- β-Si3N4 in P63/m, Si on N's site next to a vacancy of N, on the N site with 3 Si neighbours at a mean 1.74 Å and the N site with 3 Si neighbours at a mean 1.74 Å, net spin 0 μB at charge -2 and 1 μB at charge -3: DD-r2SCAN (3−/2−) charge transition level above the VBM 6.07 eV, (3−/2−) charge transition level below the CBM 0.88 eV
- S adatom on free-standing monolayer SnS (puckered): rev-vdW-DF2 (remark: an unsure charge correction; such values missed their lab check) (0/2+) charge transition level above the VBM -0.32 eV, (0/2+) charge transition level below the CBM 1.83 eV, ε(+2/0) vs. vacuum -5.11 eV
- α-Al2O3 in R-3c, interstitial Co, net spin 2 μB at charge +3 and 3 μB at charge +2, in a metastable form at charge +3: HSE06 (remark: a lower electronic state was found) (2+/3+) charge transition level above the VBM 1.00 eV, (2+/3+) charge transition level below the CBM 7.11 eV
- GaN, V(Ga)–V(N), in its lowest form at each charge: DD-r2SCAN (remark: its two charges lie on unlike sites or axes; not checked against measurements) (2−/−) charge transition level above the VBM 2.12 eV, rate of change with pressure of E_T − E_V for the (-1/-2) level -1 meV/GPa, pressure coefficient of the (-1/-2) transition level relative to the conduction band, as depth below the CBM 39 meV/GPa
- wurtzite BeO in P63mc, Si on Be's site: DD-RSH-CAM (remark: the host's gap may be too wide) (0/2+) charge transition level above the VBM 7.94 eV, (0/2+) charge transition level below the CBM 3.73 eV, (2−/0) charge transition level above the VBM 9.23 eV, (2−/0) charge transition level below the CBM 2.45 eV
- rhombohedral GeTe, Liᵢ center: HSE06 + a hydrogenic model with r2SCAN's band mass (remark: a lower state may be missing; spin-orbit coupling matters here, and is left out; this method missed its lab check) (0/+) charge transition level above the VBM 0.73 eV, (0/+) charge transition level below the CBM 0.00 eV
- α-quartz SiO₂, Ga(Si)–Hᵢ, net spin 1 μB at charge -1 and 0 μB at charge -2, in a metastable form at charge -2: r2SCAN (remark: it has rearranged away from the named sites; one charge is never the lowest (negative U); the pair isn't bound at some charges; this method missed its lab check) (2−/−) charge transition level above the VBM 5.76 eV, (2−/−) charge transition level below the CBM 0.85 eV
- Al₇BN₈ in Cm, Sb(Al) center, an ordered alloy, on the 4b site with 4 N neighbours at a mean 1.90 Å: r2SCAN with HSE06 band edges (remark: the host's gap may be too narrow) (2−/0) charge transition level above the VBM 4.52 eV, (2−/0) charge transition level below the CBM 0.56 eV
- 4H-SiC in P63mc, Re on Si's site, on the 2b site with 4 C neighbours at a mean 1.89 Å: G0W0@r2SCAN + r2SCAN relaxation energies (remark: spin-orbit coupling matters here, and is left out; less sure for a partly filled d or f shell; a charge may not be stable; an unsure finite-size correction; the host's gap may be too narrow; not converged with the cell's size; not checked against measurements) (2+/3+) charge transition level above the VBM 0.01 eV
- C interstitial within a freestanding 2H-MoS₂ monolayer: rev-vdW-DF2 (remark: the same atoms are lower as another defect; such values missed their lab check) (+/2+) charge transition level above the VBM 0.36 eV, (+/2+) charge transition level below the CBM 1.37 eV, ε(+2/+1) vs. vacuum -5.80 eV, (0/+) charge transition level above the VBM -0.14 eV, (0/+) charge transition level below the CBM 1.87 eV, ε(+1/0) vs. vacuum -6.30 eV
- CuAu-I GaAlAs₂, Si(Al) center, an ordered alloy: DD-RSH-CAM + a hydrogenic model with r2SCAN's band mass (remark: not converged with the cell's size; this method missed its lab check) (0/+) charge transition level above the VBM 2.02 eV, (0/+) charge transition level below the CBM 0.02 eV
- InGaZnO4 in P2/m, N on O's site next to a vacancy of O, with its cations ordered, on the O site with 2 Ga + 2 Zn neighbours at a mean 2.03 Å and the O site with 3 In + 1 Zn neighbours at a mean 2.12 Å, net spin 0 μB at charge +3 and 1 μB at charge +2: HISS (remark: one charge is never the lowest (negative U); the pair isn't bound at some charges; this method missed its lab check) (2+/3+) charge transition level above the VBM 1.14 eV, (2+/3+) charge transition level below the CBM 2.90 eV
- alpha-GeSe, Ruᵢ center: DD-RSH-CAM (remark: a lower state may be missing; less sure for a partly filled d or f shell; a charge may not be stable; this method missed its lab check) (2−/−) charge transition level above the VBM 0.91 eV, (2−/−) charge transition level below the CBM 0.38 eV
- zinc-blende GeSi in F4̄3m, Ni(Ge) center: HSE06 (remark: less sure for a partly filled d or f shell; this method missed its lab check) (−/0) charge transition level above the VBM 0.40 eV, (−/0) charge transition level below the CBM 0.69 eV
- AlAs, Cr(Al) center: DD-RSH-CAM (remark: less sure for a partly filled d or f shell; this method missed its lab check) (0/+) charge transition level above the VBM 0.23 eV, (0/+) charge transition level below the CBM 2.01 eV, (−/0) charge transition level above the VBM 0.86 eV, (−/0) charge transition level below the CBM 1.37 eV
- B_S point defect in suspended monolayer 1T-SnS₂: r2SCAN+rVV10 (remark: the same atoms are lower as another defect; such values missed their lab check) (+/2+) charge transition level above the VBM 0.03 eV, (+/2+) charge transition level below the CBM 1.92 eV, ε(+2/+1) vs. vacuum -7.08 eV, (−/+) charge transition level above the VBM 1.16 eV, (−/+) charge transition level below the CBM 0.79 eV, ε(+1/-1) vs. vacuum -5.95 eV
- h-BN in P6₃/mmc, S(N) center: HSE06 (remark: the host's gap may be too narrow; this method missed its lab check) (0/+) charge transition level above the VBM 4.00 eV, (0/+) charge transition level below the CBM 1.52 eV, (−/0) charge transition level above the VBM 4.40 eV, (−/0) charge transition level below the CBM 1.11 eV; vs observed: BN (cubic, F-43m): defect level below the conduction band = 0.32 eV (single crystal, for S, donor, activation energy)
- B_Se point defect in suspended monolayer 1T-PtSe₂: rev-vdW-DF2 (remark: such values missed their lab check) (0/+) charge transition level above the VBM -0.03 eV, (0/+) charge transition level below the CBM 1.33 eV, ε(+1/0) vs. vacuum -5.89 eV, (−/0) charge transition level above the VBM 0.75 eV, (−/0) charge transition level below the CBM 0.56 eV, ε(0/-1) vs. vacuum -5.11 eV
- AlN, Liᵢ center: DD-RSH-CAM + a hydrogenic model with r2SCAN's band mass (remark: a lower state may be missing; this method missed its lab check) (0/+) charge transition level above the VBM 6.33 eV, (0/+) charge transition level below the CBM 0.06 eV
- HfZrO4 in P-1, Si on O's site, an ordered alloy, on the 2i site with 1 Hf + 2 Zr + 1 O neighbours at a mean 2.20 Å: r2SCAN with HSE06 band edges (remark: an unsure finite-size correction; the host's gap may be too narrow) (4+/6+) charge transition level above the VBM 2.48 eV, (4+/6+) charge transition level below the CBM 2.89 eV, (2+/4+) charge transition level above the VBM 3.26 eV, (2+/4+) charge transition level below the CBM 2.11 eV
- tetragonal BaTiO₃ in P4mm, Bᵢ center: HSE06 + a hydrogenic model with r2SCAN's band mass (remark: the perfect host is probably unstable at 0 K; a lower state may be missing; the host's gap is unsure; this method missed its lab check) (2+/3+) charge transition level above the VBM 3.37 eV, (2+/3+) charge transition level below the CBM 0.00 eV, (+/2+) charge transition level above the VBM 3.37 eV, (+/2+) charge transition level below the CBM 0.00 eV, (0/+) charge transition level above the VBM 3.37 eV, (0/+) charge transition level below the CBM 0.00 eV
- coplanar N_Se–V_Se defect pair in 2D 2H-WSe₂ (free-standing monolayer): r2SCAN+rVV10 with spin–orbit coupling (remark: such values missed their lab check) (0/+) charge transition level above the VBM -0.34 eV, (0/+) charge transition level below the CBM 1.75 eV, ε(+1/0) vs. vacuum -5.43 eV, (−/0) charge transition level above the VBM 0.41 eV, (−/0) charge transition level below the CBM 1.00 eV, ε(0/-1) vs. vacuum -4.67 eV
- m-ZrO₂, Ni(Zr) center: DD-RSH-CAM (remark: less sure for a partly filled d or f shell; this method missed its lab check) (+/2+) charge transition level above the VBM 1.19 eV, (+/2+) charge transition level below the CBM 5.10 eV, (2−/+) charge transition level above the VBM 1.86 eV, (2−/+) charge transition level below the CBM 4.42 eV
- m-HfO₂, C(O)–Hᵢ, on the O site with 3 Hf neighbours at a mean 2.08 Å, net spin 0 μB at charge +3 and 1 μB at charge +2, in a metastable form at charge +3: r2SCAN (remark: it has rearranged away from the named sites; one charge is never the lowest (negative U); this method missed its lab check) (2+/3+) charge transition level above the VBM 1.46 eV, (2+/3+) charge transition level below the CBM 3.13 eV
- Si₂N₂O in Cmc2₁, V(N) center, in its lowest form at each charge: HSE06 (remark: the same atoms are lower as another defect; not checked against measurements) (0/+) charge transition level above the VBM 2.99 eV, rate of change with pressure of E_T − E_V for the (+1/0) level 25 meV/GPa, pressure coefficient of the (+1/0) transition level relative to the conduction band, as depth below the CBM 33 meV/GPa
- CaF₂ in Fm3̄m, Cᵢ center: DD-RSH-CAM (remark: a lower state may be missing; the guest may have taken a host atom's site; the host's gap may be too wide; this method missed its lab check) (2+/4+) charge transition level above the VBM 6.09 eV, (2+/4+) charge transition level below the CBM 7.25 eV
- rhombohedral YOF in R3̄m, La(Y) center: r2SCAN with HSE06 band edges (remark: the carriers may be the host's own; less sure for a partly filled d or f shell; a charge may not be stable; the host's gap may be too narrow) (−/0) charge transition level above the VBM 6.08 eV, (−/0) charge transition level below the CBM 0.56 eV
- zinc-blende CdS, Siᵢ center: r2SCAN with HSE06 band edges (remark: a lower state may be missing; the guest may have taken a host atom's site; an unsure finite-size correction) (2+/4+) charge transition level above the VBM 0.98 eV, (2+/4+) charge transition level below the CBM 1.13 eV
- Y_Mo in free-standing monolayer 2H-MoTe₂: rev-vdW-DF2 (remark: such values missed their lab check) (0/+) charge transition level above the VBM -0.19 eV, (0/+) charge transition level below the CBM 1.30 eV, ε(+1/0) vs. vacuum -5.27 eV, (−/0) charge transition level above the VBM 0.49 eV, (−/0) charge transition level below the CBM 0.61 eV, ε(0/-1) vs. vacuum -4.59 eV
- alpha-SnO in P4/nmm, F on O's site: DD-RSH-CAM + a hydrogenic model with r2SCAN's band mass (remark: an unsure finite-size correction; the host's gap may be too wide; this method missed its lab check) (0/+) charge transition level above the VBM 0.49 eV, (0/+) charge transition level below the CBM 0.01 eV
- Ge, Tiᵢ center: r2SCAN with HSE06 band edges (remark: an unsure finite-size correction; a lower state may be missing; spin-orbit coupling matters here, and is left out; less sure for a partly filled d or f shell; a charge may not be stable; this method missed its lab check) (+/2+) charge transition level above the VBM 0.10 eV, (+/2+) charge transition level below the CBM 0.66 eV
- N on O's site in amorphous In-Ga-Zn oxide (In:Ga:Zn = 4:1:1), at an O site originally bonded to Ga at 2.00 Å, Zn at 2.07 Å, In at 2.27 Å, In at 2.30 Å: HSE06 (remark: a learned potential made the glass; not checked against measurements, and a related check on crystals missed; one site in one model) (−/+) charge transition level above the VBM 2.15 eV